Compound, System, Method, Remark, VL shift upon adsorption [eV], Absolute value of the Hirshfeld magnetic moment on the adsorbate [Bohr magnetons]
"CF3 adsorption on OH- and H-covered Si(100)-2×1, one OH and one H per dimer, all OH on the same side of the row", 0.85 intact molecules per nm², r²SCAN+rVV10, "at best metastable, as a reacted form is lower in r2SCAN+rVV10; a bond of the surface opens", 0.21, 0.05